(100) CoTa$_5$ surface (C2/m, No. 12), 19.2 Å film by EAM (force field) -> E$_{surf}$ 2.5 J m⁻²
(100) InAgAuPd surface (I-4m2, No. 119), 6.2 Å film by HSE06 (remark: doubtful: it includes the strain energy of another functional's geometry) -> E$_{surf}$ 1.0 J m⁻²
(100) Zn$_4$CdO$_5$ surface (I-4, No. 82), 7.3 Å film by MACE-MPA-0 (machine-learned potential) -> E$_{surf}$ 1.3 J m⁻²
(11-20) Ru$_4$Mo$_3$W surface (P-6m2, No. 187), 4.1 Å film by AM05 (remark: doubtful: it includes the strain energy of another functional's geometry) -> E$_{surf}$ 3.2 J m⁻²
(11-20) RhNaSe$_2$ surface (R-3m, No. 166), 7.6 Å film by LDA (remark: doubtful: it includes the strain energy of another functional's geometry) -> E$_{surf}$ 1.0 J m⁻²
(100) AuNiPdTi surface (I-4m2, No. 119), 5.8 Å film by optB86b-vdW (remark: doubtful: it includes the strain energy of another functional's geometry) -> E$_{surf}$ 2.3 J m⁻²
(001) perovskite RhBiO$_3$ surface, 5.3 Å film by r2SCAN -> E$_{surf}$ 0.9 J m⁻²
(100) NbYAsO surface (P4/nmm, No. 129), 3.9 Å film by TM (remark: doubtful: it includes the strain energy of another functional's geometry) -> E$_{surf}$ 1.5 J m⁻²
(110) PdPt$_4$Ru surface (P4/mmm, No. 123), 5.8 Å film by PBEsol -> E$_{surf}$ 2.4 J m⁻²
Y2Zr2O7 (C2/m), (010) surface, 9.4 Å film by r2SCAN -> E$_{surf}$ 1.3 J m⁻²
(010) Al$_6$Cu$_2$AgNi surface (Cm, No. 8), 6.2 Å film by PET-OMat-S (machine-learned potential) -> E$_{surf}$ 1.1 J m⁻²
Cs2MnF2Cl4 (I4/mmm), (100) surface, 10.3 Å film by r2SCAN -> E$_{surf}$ 0.1 J m⁻²
NaScGe2O6 pyroxene (001) surface, slab thickness = 8.0 Å by HSE06 -> E$_{surf}$ 1.2 J m⁻²
(100) SnAlZn$_2$Ba surface (I4mm, No. 107), 9.2 Å film by r2SCAN -> E$_{surf}$ 0.8 J m⁻²
(10-10) InSbTe$_2$ surface (R-3m, No. 166), 6.4 Å film by HSE06 (remark: doubtful: it includes the strain energy of another functional's geometry) -> E$_{surf}$ 0.2 J m⁻²
(100) MgSO$_4$ surface (I4$_1$/amd, No. 141), 9.9 Å film by PBEsol -> E$_{surf}$ 0.3 J m⁻²
(11-20) rock-salt SnTe surface, 17.8 Å film by CHGNet 0.3.0 (machine-learned potential) -> E$_{surf}$ 0.1 J m⁻²
Ca5Zn4Ga (P4/mmm), (101) surface, 3.5 Å film by PET-OMat-S (machine-learned potential) -> E$_{surf}$ 0.7 J m⁻²
(100) CuPt$_2$Hf surface (I4/mmm, No. 139), 7.9 Å film by r2SCAN+SOC (remark: doubtful: it includes the strain energy of another functional's geometry) -> E$_{surf}$ 2.4 J m⁻²
NiAgCu5 (R3m), (11-20) surface, 3.9 Å film by r2SCAN -> E$_{surf}$ 1.6 J m⁻²
Ti3Ir2NiInAl2 (Amm2), (010) surface, 12.5 Å film by PBEsol -> E$_{surf}$ 2.8 J m⁻²
(111) L12 Al$_3$Ti surface (Pm-3m, No. 221), 9.1 Å film by PET-OMat-S (machine-learned potential) -> E$_{surf}$ 1.0 J m⁻²
(11-20) AuAgNa$_2$Te$_2$ surface (P-6m2, No. 187), 9.3 Å film by MACE-MPA-0 (machine-learned potential) -> E$_{surf}$ 0.2 J m⁻²
(10-10) Ir$_2$Ti$_3$Ge$_3$ surface (P-62m, No. 189), 6.1 Å film by optB88-vdW (remark: doubtful: it includes the strain energy of another functional's geometry) -> E$_{surf}$ 2.0 J m⁻²
(11-20) NaK$_4$At$_5$ surface (R-3m, No. 166), 5.0 Å film by PET-MAD-S 1.6 (machine-learned potential) -> E$_{surf}$ 0.2 J m⁻²
(11-20) Ag$_2$LaCa$_2$Ge$_2$ surface (R-3m, No. 166), 6.8 Å film by PET-OMat-S (machine-learned potential) -> E$_{surf}$ 0.8 J m⁻²
(100) Y$_2$Ba$_2$Ge$_2$O surface (I4/mmm, No. 139), 11.6 Å film by PBEsol -> E$_{surf}$ 1.0 J m⁻²
(100) CoRhScSi$_2$ surface (I-4m2, No. 119), 7.7 Å film by r2SCAN -> E$_{surf}$ 2.3 J m⁻²
(11-20) V$_3$ZrC$_4$ surface (R-3m, No. 166), 7.5 Å film by HSE06 (remark: doubtful: it includes the strain energy of another functional's geometry) -> E$_{surf}$ 2.9 J m⁻²
(11-20) AlAg$_3$ surface (P-6m2, No. 187), 4.3 Å film by PET-OMat-S (machine-learned potential) -> E$_{surf}$ 0.9 J m⁻²
(11-20) HgSnS$_2$ surface (P-3m1, No. 164), 10.9 Å film by SOGGA (remark: doubtful: it includes the strain energy of another functional's geometry) -> E$_{surf}$ 0.3 J m⁻²
(100) ZnTe surface (P4$_2$/mnm, No. 136), 18.5 Å film by PBEsol -> E$_{surf}$ 0.2 J m⁻²; vs experiment: ZnTe (F-43m): surface energy 0.56 J/m² ((110) face, fracture energy, fracture experiments)